monoclinic gallium oxide, Fe–N complex (Fe(Ga)–N(O)), charge +1, spin 5/2, on the Ga site with 6 O at a mean 2.00 Å and the O site with 3 Ga at a mean 1.87 Å, about Cs symmetry, nucleus: Fe with 5 O at 1.94 to 2.13 Å and 1 N at 2.09 Å, part of the defect and with the most spin by PBEsol on HSE06 geometries (remark: transition-metal guests' couplings missed their lab check; the orbital term is left out, and may be large) => isotropic ⁵⁷Fe hyperfine coupling constant A_iso -15.8 MHz, anisotropic ⁵⁷Fe hyperfine coupling constant b (A∥ = a + 2b) -0.43 MHz
gallium nitride, Fe–Li complex (Fe(Ga)–Li(i)), charge +1, spin 5/2, about Cs symmetry, nucleus: Fe with 4 N at 1.96 to 1.99 Å, part of the defect and with the most spin by DD-PBE0 on HSE06 geometries (remark: transition-metal guests' couplings missed their lab check; the orbital term is left out, and may be large) => isotropic ⁵⁷Fe hyperfine coupling constant A_iso -14.8 MHz, anisotropic ⁵⁷Fe hyperfine coupling constant b (A∥ = a + 2b) 0.05 MHz
3C-silicon carbide [F-43m], Fe-on-Si substitution (Fe(Si)), 3C polytype, charge 0, spin 2, about C3v symmetry, nucleus: Fe with 4 C at 1.97 to 1.99 Å, part of the defect and with the most spin by r²SCAN on HSE06 geometries (remark: transition-metal guests' couplings missed their lab check; may be spin-contaminated; the orbital term is left out, and may be large) => isotropic ⁵⁷Fe hyperfine coupling constant A_iso -5.22 MHz, anisotropic ⁵⁷Fe hyperfine coupling constant b (A∥ = a + 2b) -2.47 MHz